r²SCAN on HSE06 geometries run on cubic GaP, Pt-on-Ga substitution, charge -2, spin 1/2, about Cs symmetry, nucleus: P with 1 Pt at 2.32 Å and 3 Ga at 2.33 to 2.34 Å, 2.32 Å from the atom with the most spin (remark: the isotropic part lacks core polarization) finished: isotropic ³¹P hyperfine coupling a = 431 MHz, axial ³¹P hyperfine coupling b (A∥ = a + 2b) = 55.4 MHz
PBEsol on HSE06 geometries run on zinc-blende InP [F-43m], In on P's site, charge -1, spin 1/2, about Cs symmetry, nucleus: P with 4 In at 2.56 to 2.57 Å, 4.26 Å from the atom with the most spin, mean of 2 alike (remark: the isotropic part lacks core polarization; in a test radical the isotropic part was over 25% off the all-electron value) finished: isotropic ³¹P hyperfine coupling a = 75.5 MHz, axial ³¹P hyperfine coupling b (A∥ = a + 2b) = 19.9 MHz